PBEsol predicts that a (10-10)-oriented film of Y4PdZn2Al (thickness ≈ 7 Å, indexed as {211} in the underlying cubic cell, Sn substituted for the outermost Al) has a mean nearest-neighbor separation of 2.909 angstrom, a separation of the outermost nuclei along the surface normal of 5.861 angstrom and a first-neighbor distance from a substitutional site to the film's host atoms of 3.076 angstrom.

r2SCAN gives a (11-20)-oriented rhombohedral Au2In2SnBi surface [R3m, #160] (thickness t = 4.6 Å) a mean nearest-neighbor separation of 2.797 angstrom, a distance between the top and bottom atomic planes of the slab of 2.775 angstrom and a shortest interatomic distance of 2.756 angstrom.